Simulation summary

r²SCAN predicts that Sc3Ni3Al4 (Im-3m, cubic) has a formation energy per atom of -0.46 eV atom⁻¹.
r2SCAN+U gives BaCoAlO4 (Pm, monoclinic) an average volume per atom of 15.2 Å^3/atom.
r²SCAN predicts that ScV2B4C (P6_3/mmc, hexagonal) (non-spin-polarized) has a calculated density of 4.75 g/cm3, an atomisation energy per atom of 6.49 eV atom⁻¹ and a N(E_F) of 0.41 per eV per atom.
r²SCAN gives Ho6Hf2N7 (Fm-3m, cubic) a calculated density of 11.14 g/cm3, a decomposition energy (negative if stable) of 85 meV per atom and a N(E_F) of 0.21 per eV per atom.
r²SCAN predicts that CePt2Al3 (P6/mmm) has a net magnetic moment μ of 0.00 μB/atom.
r²SCAN predicts that Ir4PtB2 (R-3m, rhombohedral) has a calculated density of 18.95 g/cm3, an atomisation energy per atom of 6.77 eV atom⁻¹ and a N(E_F) of 0.698 per eV per atom.
r2SCAN+D4 predicts that SiHIF2 (P2_1, monoclinic) has an average volume per atom of 21.3 Å^3/atom.
r²SCAN predicts that Eu2NH2 (P-3m1, trigonal) has a calculated density of 7.14 g/cm3, a decomposition energy (negative if stable) of 21 meV per atom, an atomisation energy per atom of 3.61 eV atom⁻¹ and a N(E_F) of 1.24 per eV per atom.
r2SCAN+rVV10 predicts that NaCaBi (P-62m, hexagonal) has an average volume per atom of 30.0 Å^3/atom.
r2SCAN+U predicts that Li3Ni3MnO8 (C2/m, monoclinic) has a maximum local moment m_max of 2.56 Bohr magnetons, a net magnetization of 0.35 T and an energy of the lowest non-ferromagnetic order relative to the ferromagnetic state of -22 meV per magnetic atom.
r²SCAN gives NaMgPd3Tl (P-6m2, hexagonal) a computed energy band gap of 0.00 eV.
r²SCAN gives protactinium diantimonide (P4/nmm, tetragonal) a maximum local moment m_max of 0.55 Bohr magnetons, a net magnetization of 0.00 T, an unsigned degree of spin polarisation at E_F of 0.0 % and an energy of the lowest non-ferromagnetic order relative to the ferromagnetic state of -5 meV per magnetic atom.
r²SCAN gives SrMg2N2 (P-3m1, trigonal) a B_0 of 102 GPa.
r2SCAN+rVV10 predicts that ZnIn2P2 (Cm, monoclinic) has a net magnetic moment μ of 0.00 μB/atom.
r2SCAN+U+rVV10 predicts that manganous bicarbonate (C2/c, monoclinic) has a formation energy per atom of -1.49 eV atom⁻¹.
r²SCAN predicts that TKPP (Amm2, orthorhombic) has an average volume per atom of 17.4 Å^3/atom.
r²SCAN predicts that ScOs2O6 (P2_1/c, monoclinic) has an average volume per atom of 11.1 Å^3/atom.
r2SCAN+rVV10 predicts that Rb2AgSbCl6 (Fm-3m, cubic) has an average volume per atom of 29.3 Å^3/atom.
r2SCAN+D4 gives GaI2Br (P2_1/c, monoclinic) a calculated density of 4.20 g/cm3 and a decomposition energy (negative if stable) of 2 meV per atom.
r²SCAN predicts that molybdenum mononitride (R3m, rhombohedral) (non-spin-polarized) has a formation energy per atom of -0.44 eV atom⁻¹. When MoN (phase not stated) is measured, the formation enthalpy is -17 kcal/mol.
r2SCAN+D4 predicts that H4S3O6Cl6 (C2, monoclinic) has a formation energy per atom of -0.72 eV atom⁻¹.
r2SCAN+rVV10 predicts that BaRh2Ga (P6_3/mmc, hexagonal) has an average volume per atom of 23.4 Å^3/atom.
r2SCAN+U gives Na2VBr4 (Cmmm, orthorhombic) (remark: the magnetic order is undecided) a net magnetic moment μ of 0.43 μB/atom.
r2SCAN+rVV10 predicts that KNbSe2 (P6_3/mmc, hexagonal) has a calculated density of 5.34 g/cm3, a decomposition energy (negative if stable) of 10 meV per atom and an atomisation energy per atom of 4.47 eV atom⁻¹.